With PBEsol, we obtain for cubic LiCoIrSi [No. 216] (1/1 superlattice) a heat of formation of -0.58 eV atom⁻¹.
With PBEsol, we obtain for tetragonal Co4Rh [No. 87] a heat of formation of 0.06 eV atom⁻¹.
Calculations on cubic RhAl2 [No. 225] with RPA@r2SCAN yield a heat of formation of -0.66 eV atom⁻¹.
Calculations on Ta2Pd [P4/nmm] with LDA (remark: doubtful: it includes the strain energy of another functional's geometry) yield a heat of formation of -0.25 eV atom⁻¹.
Calculations on a sheet of CaMgSbI with r2SCAN+D3(BJ) yield a heat of formation of -1.32 eV atom⁻¹.
With HSE06, we obtain for LiBaCaCuO4 [Pmmm] (1 + 1 superlattice) a heat of formation of -1.91 eV atom⁻¹.
Calculations on trigonal IrPtAl2 [No. 164] (3/3 superlattice) with PBEsol yield a heat of formation of -0.92 eV atom⁻¹.
With LDA, we obtain for monoclinic Mg2SiAl2 [No. 10] (remark: doubtful: it includes the strain energy of another functional's geometry) a heat of formation of 0.13 eV atom⁻¹.
Calculations on tetragonal Ti2Pt [No. 139] with HSE06 yield a heat of formation of -0.79 eV atom⁻¹.
With r²SCAN, we obtain for rhombohedral Sr2BiBr [No. 166] a heat of formation of -1.64 eV atom⁻¹.
Calculations on hexagonal Zr2Mn2GaGeC2 [No. 187] (1/1 superlattice) with MS1 (remark: doubtful: it includes the strain energy of another functional's geometry) yield a heat of formation of -0.35 eV atom⁻¹.
With rev-vdW-DF2, we obtain for rhombohedral TiSeHBr [No. 160] a heat of formation of -1.02 eV atom⁻¹.